When the gas-phase dissociative ionization e⁻ + ZrCl4(thf) → ZrCl3(thf)⁺ + Cl + 2 e⁻ (thf: tetrahydrofuran) is calculated with B2GP-PLYP-D3(BJ)//ωB97X-D3(BJ) (remark: not checked against measurements), the thermodynamic threshold energy at 0 K is 10.47 eV.

When dissociative electron attachment to gas-phase CoOF₂ yielding CoF₂⁻ + O is calculated with ωB97M-V//ωB97X-D3(BJ) (remark: not checked against measurements; unsure, as CCSD(T) disagrees), the thermodynamic threshold energy at 0 K is -0.53 eV.